First-principles data

## Au2Ho2In (P4/mbm, No. 127)
r2SCAN results
field gradient Vzz (Au): 19.2 ×10²¹ V/m²
field gradient's asymmetry (Au): 0.70
quadrupole coupling size (Au): 254 MHz
highest NQR line (Au): 137 MHz

## TaPdPtCu (I-4m2)
r2SCAN results
field gradient Vzz (Ta): -0.69 ×10²¹ V/m²
field gradient's asymmetry (Ta): 0.00
quadrupole coupling size (Ta): 53.0 MHz
highest NQR line (Ta): 11.4 MHz

## Zr2Ir3Ge (R-3m)
r2SCAN results
field gradient Vzz (Ir): -15.1 ×10²¹ V/m²
field gradient's asymmetry (Ir): 0.67

## AuMnPd (Cm, No. 8)
r2SCAN results
field gradient Vzz (Au): -7.07 ×10²¹ V/m²
field gradient's asymmetry (Au): 0.78
quadrupole coupling size (Au): 93.5 MHz
highest NQR line (Au): 51.3 MHz

## Zr4AuZnC2 (P-6m2)
r2SCAN results
field gradient Vzz (Au): -24.6 ×10²¹ V/m²
field gradient's asymmetry (Au): 0.00
quadrupole coupling size (Au): 325 MHz
highest NQR line (Au): 162 MHz

## CuF8Hg2Ni (P-1, No. 2)
r2SCAN+U results
field gradient Vzz (Hg): 6.64 ×10²¹ V/m²
field gradient's asymmetry (Hg): 0.36

## AlFe2GaIr2Ti2 (P-4m2, No. 115)
r2SCAN results
field gradient Vzz (Ir): -1.31 ×10²¹ V/m²
field gradient's asymmetry (Ir): 0.87
quadrupole coupling size (Ir): 25.8 MHz
highest NQR line (Ir): 14.4 MHz

## NiRhIr (I4mm)
r2SCAN results
field gradient Vzz (Ir): 3.72 ×10²¹ V/m²
field gradient's asymmetry (Ir): 0.00

## CuIrPdZr (Pmmm, No. 47)
r2SCAN results
field gradient Vzz (Ir): -21.4 ×10²¹ V/m²
field gradient's asymmetry (Ir): 0.54

## La6Au2ON (P21/c)
r2SCAN+rVV10 results
field gradient Vzz (Au): 11.4 ×10²¹ V/m²
field gradient's asymmetry (Au): 0.40
quadrupole coupling size (Au): 150 MHz
highest NQR line (Au): 77.1 MHz

## AuSbS3 (P21/c)
r2SCAN+rVV10 results
field gradient Vzz (Au): 12.8 ×10²¹ V/m²
field gradient's asymmetry (Au): 0.59
quadrupole coupling size (Au): 169 MHz
highest NQR line (Au): 89.1 MHz

## IrNi9Pt2 (P4/mmm, No. 123)
r2SCAN results
field gradient Vzz (Ir): -1.10 ×10²¹ V/m²
field gradient's asymmetry (Ir): 0.00
quadrupole coupling size (Ir): 21.7 MHz
highest NQR line (Ir): 10.8 MHz